Computed values

diamond cubic Si (space group Fd-3m), Sb on Si's site next to Se on Si's site, charge 0, spin 1/2, about C3v symmetry, nucleus: Si with 4 Si at 2.34 to 2.36 Å, 5.79 Å from the atom with the most spin, mean of 3 alike by HSE (remark: probably depends on the cell's size; the isotropic part lacks core polarization) -> principal ²⁹Si hyperfine value (smallest in size) -19.7 MHz, principal ²⁹Si hyperfine value (middle in size) -19.8 MHz, principal ²⁹Si hyperfine value (largest in size) -21.1 MHz
3C-SiC (space group F-43m), Au on Si's site, 3C polytype, charge -1, spin 1, about C3v symmetry, nucleus: Si with 4 C at 1.82 to 1.90 Å, 3.06 Å from the atom with the most spin, mean of 3 alike by HSE (remark: the ground state is unsure; the isotropic part lacks core polarization) -> principal ²⁹Si hyperfine value (smallest in size) -5.59 MHz, principal ²⁹Si hyperfine value (middle in size) -5.68 MHz, principal ²⁹Si hyperfine value (largest in size) -7.10 MHz